Simulation summary

Compound & Space group & System & Method & Longest distance from Au to its first shell of neighbours [Å] & Mean transverse strain [%] \\
\hline
Au2O3 & Fdd2 & +0.8% uniaxial strain along [001] & GGA-PBEsol & 2.063 & -0.214 \\